Computed values

[HSE06 + one-dimensional multiphonon theory] α-GaN, Li-Mg pair (Li_Ga–Mg_Ga), N↑ − N↓ equivalent to 1 μB at q = -2 and 0 μB at q = -3 (remark: the pair isn't bound at some charges; such values missed their lab check badly, and real capture can be far faster): direct multiphonon capture cross-section at 300 K (electron capture at charge -2) = 4.2e-20 cm², direct multiphonon capture cross-section at 150 K (electron capture at charge -2) = 4.2e-21 cm², direct multiphonon capture cross-section at 450 K (electron capture at charge -2) = 1.3e-19 cm², direct multiphonon capture coefficient at 300 K (electron capture at charge -2) = 1.1e-12 cm³/s, activation energy of the capture cross-section near 300 K (electron capture at charge -2) = 0.08 eV
[r2SCAN + one-dimensional multiphonon theory with HSE06 coupling] diamond cubic Si, Zn-Co pair (Zn_Si–Co_i), N↑ − N↓ equivalent to 0 μB at q = +1 and 1 μB at q = 0 (remark: the spin is unsure; may be a broken-symmetry spin state; the carrier changes its orbital on the way; one charge would lose its carrier to a band; from an extrapolated curve; such values missed their lab check badly, and real capture can be far faster): direct multiphonon capture cross-section at 300 K (hole capture at charge 0) = 6.1e-17 cm²
[HSE06 + one-dimensional multiphonon theory] cubic Y2O3 (space group Ia-3), vanadium (V, which isn't a vacancy) on Y's site, on the Y site with 6 O neighbours at a mean 2.28 Å, net spin 0 μB at charge +2 and 1 μB at charge +1 (remark: the host also self-traps holes; such values missed their lab check badly, and real capture can be far faster): direct multiphonon capture cross-section at 300 K (hole capture at charge +1) = 7.8e-21 cm², direct multiphonon capture cross-section at 150 K (hole capture at charge +1) = 2.4e-22 cm², direct multiphonon capture cross-section at 450 K (hole capture at charge +1) = 5.1e-20 cm², direct multiphonon capture coefficient at 300 K (hole capture at charge +1) = 5.4e-14 cm³/s, activation energy of the capture cross-section near 300 K (hole capture at charge +1) = 0.13 eV
[r2SCAN + one-dimensional multiphonon theory with HSE06 coupling] 4H-CSi, Ge-vacancy pair (Ge_Si–V_Si), Si(k) and Si(k) sites, total magnetization 2 μ_B (q = -2) and 1 μ_B (q = -3) (remark: the spin is unsure; the pair isn't bound at some charges; such values missed their lab check badly, and real capture can be far faster): direct multiphonon capture cross-section at 300 K (electron capture at charge -2) = 7.1e-21 cm²
[HISS + one-dimensional multiphonon theory with HSE06 coupling] theta-Al2O3 (space group C2/m), O monovacancy, O site surrounded by 3 Al atoms averaging 1.83 Å away, m_tot(q = +2) = 0 μB, m_tot(q = +1) = 1 μB (remark: one charge is never the lowest (negative U); one vibration describes it poorly; depends on where the coupling is taken; such values missed their lab check badly, and real capture can be far faster): direct multiphonon capture cross-section at 300 K (electron capture at charge +2) = 2.9e-15 cm²
[HSE06 + one-dimensional multiphonon theory] wurtzite AlN (space group P63mc), Ga on Al's site next to a vacancy of Al, net spin 2 μB at charge -1 and 1 μB at charge -2 (remark: the carrier changes its orbital on the way; from an extrapolated curve; other routes probably dominate; such values missed their lab check badly, and real capture can be far faster): direct multiphonon capture cross-section at 300 K (hole capture at charge -2) = 9.8e-21 cm², direct multiphonon capture cross-section at 150 K (hole capture at charge -2) = 8.8e-21 cm², direct multiphonon capture cross-section at 450 K (hole capture at charge -2) = 2.4e-20 cm², direct multiphonon capture coefficient at 300 K (hole capture at charge -2) = 9.1e-14 cm³/s, activation energy of the capture cross-section near 300 K (hole capture at charge -2) = 0.03 eV
[HSE06 + one-dimensional multiphonon theory] bixbyite In2O3 (space group Ia-3), Hg on In's site, on the In site with 6 O neighbours at a mean 2.19 Å, net spin 1 μB at charge 0 and 0 μB at charge -1 (remark: other routes probably dominate; such values missed their lab check badly, and real capture can be far faster): direct multiphonon capture cross-section at 300 K (electron capture at charge 0) = 4.5e-20 cm², direct multiphonon capture cross-section at 150 K (electron capture at charge 0) = 6.7e-20 cm², direct multiphonon capture cross-section at 450 K (electron capture at charge 0) = 3.4e-20 cm², direct multiphonon capture coefficient at 300 K (electron capture at charge 0) = 1.1e-12 cm³/s, activation energy of the capture cross-section near 300 K (electron capture at charge 0) = -0.02 eV
[DD-r2SCAN + one-dimensional multiphonon theory with HSE06 coupling] monoclinic HfO2 (space group P2_1/c), Sc-Cu pair (Sc_Hf–Cu_i), N↑ − N↓ equivalent to 1 μB at q = -1 and 0 μB at q = -2 (remark: one charge is never the lowest (negative U); such values missed their lab check badly, and real capture can be far faster): direct multiphonon capture cross-section at 300 K (electron capture at charge -1) = 2e-16 cm²
[HISS + one-dimensional multiphonon theory with HSE06 coupling] β-N4Si3, vacancy-H pair (V_Si–H_i), spin state with total moment 0 μB for defect charge -1 and 1 μB for defect charge -2, metastable form of the defect at charge -2 (remark: a lower electronic state was found; one charge is never the lowest (negative U); one vibration describes it poorly; near or past the s-wave limit, so it only shows fast capture; such values missed their lab check badly, and real capture can be far faster): direct multiphonon capture cross-section at 300 K (hole capture at charge -2) = 3e-13 cm²
[HISS + one-dimensional multiphonon theory with HSE06 coupling] h-BN, B-site Mg, N↑ − N↓ equivalent to 2 μB at q = +1 and 1 μB at q = 0 (remark: it has rearranged away from the named sites; such values missed their lab check badly, and real capture can be far faster): direct multiphonon capture cross-section at 300 K (hole capture at charge 0) = 6.7e-16 cm²
[HISS + one-dimensional multiphonon theory with HSE06 coupling] wurtzite OZn (space group P6_3mc), vacancy-H pair (V_Zn–H_i), N↑ − N↓ equivalent to 2 μB at q = +1 and 1 μB at q = 0 (remark: such values missed their lab check badly, and real capture can be far faster): direct multiphonon capture cross-section at 300 K (hole capture at charge 0) = 1.1e-14 cm²
[r2SCAN + one-dimensional multiphonon theory with HSE06 coupling] low quartz (O2Si), Al-As pair (Al_Si–As_Si), N↑ − N↓ equivalent to 1 μB at q = -1 and 0 μB at q = -2 (remark: one charge is never the lowest (negative U); the pair isn't bound at some charges; the repulsion is overstated; such values missed their lab check badly, and real capture can be far faster): direct multiphonon capture cross-section at 300 K (electron capture at charge -1) = 7.7e-19 cm²
[DD-r2SCAN + one-dimensional multiphonon theory with HSE06 coupling] cubic O3Sc2, O monovacancy, N↑ − N↓ equivalent to 1 μB at q = +1 and 0 μB at q = 0 (remark: other routes probably dominate; such values missed their lab check badly, and real capture can be far faster): direct multiphonon capture cross-section at 300 K (electron capture at charge +1) = 2.2e-17 cm²
[HISS + one-dimensional multiphonon theory with HSE06 coupling] hexagonal La2O3 (space group P-3m1), La-site Si, spin state with total moment 1 μB for defect charge 0 and 0 μB for defect charge -1, metastable form of the defect at charge -1 (remark: one charge is never the lowest (negative U); depends on the cell's size; from an extrapolated curve; such values missed their lab check badly, and real capture can be far faster): direct multiphonon capture cross-section at 300 K (electron capture at charge 0) = 3.3e-15 cm²
[HISS + one-dimensional multiphonon theory with HSE06 coupling] MgO (space group Fm-3m), Cr on Mg's site, net spin 2 μB at charge +2 and 3 μB at charge +1 (remark: the carrier changes its orbital on the way; from an extrapolated curve; other routes probably dominate; such values missed their lab check badly, and real capture can be far faster): direct multiphonon capture cross-section at 300 K (hole capture at charge +1) = 4.3e-23 cm²
[r2SCAN + one-dimensional multiphonon theory with HSE06 coupling] rutile O2Ti, Ti monovacancy, N↑ − N↓ equivalent to 1 μB at q = -3 and 0 μB at q = -4 (remark: one charge is never the lowest (negative U); one charge would lose its carrier to a band; depends on the cell's size; such values missed their lab check badly, and real capture can be far faster): direct multiphonon capture cross-section at 300 K (electron capture at charge -3) = 1.9e-20 cm²
[HSE06 + one-dimensional multiphonon theory] zinc-blende ZnSe (space group F-43m), Ti on Zn's site, net spin 0 μB at charge +2 and 1 μB at charge +1 (remark: other routes probably dominate; such values missed their lab check badly, and real capture can be far faster): direct multiphonon capture cross-section at 300 K (hole capture at charge +1) = 5e-22 cm², direct multiphonon capture cross-section at 150 K (hole capture at charge +1) = 1.8e-22 cm², direct multiphonon capture cross-section at 450 K (hole capture at charge +1) = 7.4e-22 cm², direct multiphonon capture coefficient at 300 K (hole capture at charge +1) = 6.1e-15 cm³/s, activation energy of the capture cross-section near 300 K (hole capture at charge +1) = 0.03 eV
[HISS + one-dimensional multiphonon theory with HSE06 coupling] monoclinic O2Zr, N at an interstitial site, N↑ − N↓ equivalent to 0 μB at q = -1 and 1 μB at q = -2 (remark: a lower electronic state was found; one charge is never the lowest (negative U); one vibration describes it poorly; the carrier changes its orbital on the way; the host also self-traps holes; other routes probably dominate; such values missed their lab check badly, and real capture can be far faster): direct multiphonon capture cross-section at 300 K (hole capture at charge -2) = 1.1e-23 cm²
[DD-r2SCAN + one-dimensional multiphonon theory with HSE06 coupling] rutile GeO2 (space group P4_2/mnm), Ge-site Os, N↑ − N↓ equivalent to 2 μB at q = 0 and 1 μB at q = -1 (remark: other routes probably dominate; such values missed their lab check badly, and real capture can be far faster): direct multiphonon capture cross-section at 300 K (electron capture at charge 0) = 4.8e-22 cm²
[HSE06 + one-dimensional multiphonon theory] GaInO4Zn (space group P2/m), F-F pair (F_O–F_i), ordered-cation model, O site with local environment Ga×2, Zn×2, mean 1.99 Å, N↑ − N↓ equivalent to 1 μB at q = +1 and 0 μB at q = 0 (remark: from an extrapolated curve; such values missed their lab check badly, and real capture can be far faster): direct multiphonon capture cross-section at 300 K (hole capture at charge 0) = 9.5e-16 cm², direct multiphonon capture cross-section at 150 K (hole capture at charge 0) = 3.4e-16 cm², direct multiphonon capture cross-section at 450 K (hole capture at charge 0) = 1.6e-15 cm², direct multiphonon capture coefficient at 300 K (hole capture at charge 0) = 7.7e-09 cm³/s, activation energy of the capture cross-section near 300 K (hole capture at charge 0) = 0.04 eV
[HISS + one-dimensional multiphonon theory with HSE06 coupling] HfZrO4 (space group Pc), Mg on Hf's site next to a vacancy of O, on the O site with 2 Hf + 1 Zr neighbours at a mean 2.11 Å, net spin 0 μB at charge 0 and 1 μB at charge -1 (remark: from an extrapolated curve; near or past the s-wave limit, so it only shows fast capture; such values missed their lab check badly, and real capture can be far faster): direct multiphonon capture cross-section at 300 K (electron capture at charge 0) = 2.4e-14 cm²
[HISS + one-dimensional multiphonon theory with HSE06 coupling] zincblende AsGa, B-vacancy pair (B_Ga–V_As), N↑ − N↓ equivalent to 0 μB at q = +3 and 1 μB at q = +2 (remark: one charge is never the lowest (negative U); such values missed their lab check badly, and real capture can be far faster): direct multiphonon capture cross-section at 300 K (hole capture at charge +2) = 5.3e-18 cm²
[DD-r2SCAN + one-dimensional multiphonon theory with HSE06 coupling] diamond-cubic Ge (space group Fd-3m), Bi-S pair (Bi_Ge–S_Ge), N↑ − N↓ equivalent to 0 μB at q = +1 and 1 μB at q = 0 (remark: it has rearranged away from the named sites; one charge is never the lowest (negative U); the carrier changes its orbital on the way; from an extrapolated curve; such values missed their lab check badly, and real capture can be far faster): direct multiphonon capture cross-section at 300 K (hole capture at charge 0) = 2.3e-15 cm²
[r2SCAN + one-dimensional multiphonon theory with HSE06 coupling] wurtzite BeO, Be monovacancy, N↑ − N↓ equivalent to 2 μB at q = 0 and 1 μB at q = -1 (remark: the carrier changes its orbital on the way; from an extrapolated curve; such values missed their lab check badly, and real capture can be far faster): direct multiphonon capture cross-section at 300 K (hole capture at charge -1) = 1.7e-14 cm²
[HSE06 + one-dimensional multiphonon theory] beta-Ga2O3 (space group C2/m), Ca on Ga's site next to a vacancy of O, on the O site with 3 Ga neighbours at a mean 1.91 Å and the Ga site with 6 O neighbours at a mean 2.00 Å, net spin 1 μB at charge 0 and 0 μB at charge -1, in a metastable form at charge -1 (remark: one charge is never the lowest (negative U); near or past the s-wave limit, so it only shows fast capture; such values missed their lab check badly, and real capture can be far faster): direct multiphonon capture cross-section at 300 K (electron capture at charge 0) = 2.4e-13 cm², direct multiphonon capture cross-section at 150 K (electron capture at charge 0) = 3.8e-13 cm², direct multiphonon capture cross-section at 450 K (electron capture at charge 0) = 1.8e-13 cm², direct multiphonon capture coefficient at 300 K (electron capture at charge 0) = 5.4e-06 cm³/s, activation energy of the capture cross-section near 300 K (electron capture at charge 0) = -0.02 eV
[DD-r2SCAN + one-dimensional multiphonon theory with HSE06 coupling] zinc-blende InP (space group F-43m), Ru on In's site, net spin 0 μB at charge +1 and 1 μB at charge 0 (remark: other routes probably dominate; such values missed their lab check badly, and real capture can be far faster): direct multiphonon capture cross-section at 300 K (hole capture at charge 0) = 8.9e-23 cm²